Simulation summary

crystal  symmetry  theory  Pugh's ratio B/G  longitudinal elastic wave velocity (vl) [km s⁻¹]  shear wave velocity [km s⁻¹]  average sound velocity [km s⁻¹]  θD [K]  glass limit of κ_lat [W/m-K]
K3Fe2Cl9  P-3m1  r2SCAN+U+rVV10  1.93  4.10  2.27  2.53  259  0.57